r2SCAN on HSE06 geometries gives the Ti_Hf-Zr_Hf associate in monoclinic HfO2 (charge -2, spin 1, about C1 symmetry, nucleus: O with 1 Zr at 1.96 Å, 1 Hf at 2.05 Å and 1 Ti at 2.14 Å, 2.14 Å from the atom with the most spin) (remark: in a test radical the isotropic part was over 25% off the all-electron value) an isotropic ¹⁷O hyperfine coupling a of 1.32 MHz and an axial ¹⁷O hyperfine coupling b (A∥ = a + 2b) of 0.23 MHz. r2SCAN on r2SCAN+rVV10 geometries predicts that an N atom (in C10H26MoN3O; bonded to 2 C and Mo) of the adsorbed product of the step O-Mo(NtBu)2(NMe2)* + H2O → O-Mo(NtBu)(NHtBu)(NMe2)(OH)* (earlier: Mo(NtBu)2(NMe2)2 binds at O-H and loses NMe2 as HNMe2) on α-cristobalite SiO2(101) with 4.9 single silanols per nm² (coverage 0.61 per nm²) (remark: the product may have lower forms) has a Bader charge of N (ground state) of -1.18 e, a Bader charge of N (with the core hole, counting its charge) of -1.14 e and an adsorbate's gain of Bader electrons with the core hole (which overstates the charge transfer) of 0.14.